Formula & Symmetry & Method & Result \\
\hline
ThPbK$_2$Te$_4$ & P2/m, monoclinic & r²SCAN+rVV10 & n-type DOS effective mass 1.4 m₀; effective conduction band density of states (300 K) 4e+19 cm^-3; E$_{CB2}$ − E$_{CB1}$ 0.59 eV; effective mass of a hole (m*$_h$) 1.2 m₀; density-of-states mass m$_d$* for holes 1.5 m₀; N$_v$ at room temperature 4.4e+19 cm^-3 \\
KPF$_6$ & R$\bar{3}$, rhombohedral & r2SCAN & n-type DOS effective mass 0.61 m₀; effective conduction band density of states (300 K) 1.2e+19 cm^-3; E$_{CB2}$ − E$_{CB1}$ 3.74 eV; effective mass of a hole (m*$_h$) 8.9 m₀; density-of-states mass m$_d$* for holes 8.0 m₀; N$_v$ at room temperature 5.7e+20 cm^-3 \\
GaIn$_3$Sb$_4$ & I$\bar{4}$2m, tetragonal & r²SCAN+rVV10 & n-type DOS effective mass 0.015 m₀; effective conduction band density of states (300 K) 4.7e+16 cm^-3; E$_{CB2}$ − E$_{CB1}$ 1.15 eV; effective mass of a hole (m*$_h$) 0.32 m₀; density-of-states mass m$_d$* for holes 0.89 m₀; N$_v$ at room temperature 2.1e+19 cm^-3 \\
C$_{10}$H$_{10}$Br$_4$Cl$_2$CuN$_2$ & C2/c, monoclinic & r²SCAN+rVV10 & n-type DOS effective mass 16 m₀; effective conduction band density of states (300 K) 1.5e+21 cm^-3; spacing of the two lowest conduction bands in the spin channel of the CBM 1.66 eV; effective mass of a hole (m*$_h$) 22 m₀; density-of-states mass m$_d$* for holes 12 m₀; N$_v$ at room temperature 1e+21 cm^-3 \\
Be$_2$K$_2$Si$_3$O$_9$ & P2$_1$/c, monoclinic & r2SCAN & n-type DOS effective mass 0.52 m₀; effective conduction band density of states (300 K) 9.4e+18 cm^-3; E$_{CB2}$ − E$_{CB1}$ 0.99 eV; effective mass of a hole (m*$_h$) 12 m₀; density-of-states mass m$_d$* for holes 13 m₀; N$_v$ at room temperature 1.2e+21 cm^-3 \\
CaGe$_2$F$_6$ & C2/c, monoclinic & r2SCAN & n-type DOS effective mass 4.7 m₀; effective conduction band density of states (300 K) 2.6e+20 cm^-3; E$_{CB2}$ − E$_{CB1}$ 0.00 eV; effective mass of a hole (m*$_h$) 2.5 m₀; density-of-states mass m$_d$* for holes 3.9 m₀; N$_v$ at room temperature 1.9e+20 cm^-3 \\
KP$_2$TeO$_8$ & P$\bar{3}$, trigonal & r2SCAN & n-type DOS effective mass 1.3 m₀; effective conduction band density of states (300 K) 3.7e+19 cm^-3; spacing of the two lowest conduction bands in the spin channel of the CBM 4.46 eV; energy of the opposite-spin conduction band minimum above the CBM 4.08 eV; effective mass of a hole (m*$_h$) 11 m₀; density-of-states mass m$_d$* for holes 13 m₀ \\
Li$_{10}$Se$_4$S & R$\bar{3}$m, rhombohedral & r2SCAN & n-type DOS effective mass 0.82 m₀; effective conduction band density of states (300 K) 1.9e+19 cm^-3; E$_{CB2}$ − E$_{CB1}$ 0.59 eV; effective mass of a hole (m*$_h$) 1.5 m₀; density-of-states mass m$_d$* for holes 2.7 m₀; N$_v$ at room temperature 1.1e+20 cm^-3 \\